First-principles data

CuAsN2 in I-42d, no. 122 was studied in r2SCAN (remark: doubtful: the gap is so narrow that the bands may be crossed or inverted), where its calculated minimum direct energy gap equals 0.106 eV.
FeMnNi in I4mm, no. 107 (keeping the FePdNi lattice) was studied in MACE-MPA-0 (machine-learned potential) (remark: without LO-TO splitting), where its ω_max(Γ) equals 189 cm-1.
TiTa2V3N6 in P3m1, no. 156 was studied in r2SCAN (remark: doubtful), where its bulk resistivity at room temperature equals 47.1 uOhm cm.
Within PBEsol+D3(BJ), CdSnZn2Te4 in I-4, no. 82 is found to have a directional harmonic mean hole mass ⟨1/mh*⟩⁻¹ of 0.465 mₑ.
MoCu3Al2 in P4/mmm, no. 123 was studied in PBEsol, where its calculated band gap equals 0.00 eV.
CdZn2HgSTe3 in Amm2, no. 38 was studied in HISS, where its directional harmonic mean hole mass ⟨1/mh*⟩⁻¹ equals 0.226 mₑ and its CdHg3STe3–CdZn3STe3 mixing energy (Amm2 endmembers as reference) equals 8.481 meV/atom.
Within PET-MAD-S 1.6 (machine-learned potential), Sc4La3BiO12 in P1, no. 1 is found to have an average volume per atom of 13.4 Å^3/atom.
Within r2SCAN, BaCdF4 in Cmcm, no. 63 (keeping the BaMgF4 lattice) is found to have a calculated band gap of 4.55 eV.
Within SCAN, Cs2PtP2 in Cmcm, no. 63 (remark: doubtful) is found to have a directional harmonic mean hole mass ⟨1/mh*⟩⁻¹ of 0.687 mₑ.
Y4HfZrN6 in C2/m, no. 12 was studied in optB88-vdW (remark: doubtful: it includes the strain energy of another functional's geometry), where its E_f equals -2.02 eV per atom.
Within optB88-vdW, Ba2CdO3 in P-3m1, no. 164 is found to have an E_f of -2.40 eV per atom.
InGa3P3Sb in P3m1, no. 156 ((11-20) in-plane biaxial strain of +0.8%) was studied in r2SCAN, where its ε⊥ (normal to the (11-20) plane) equals -0.547 %.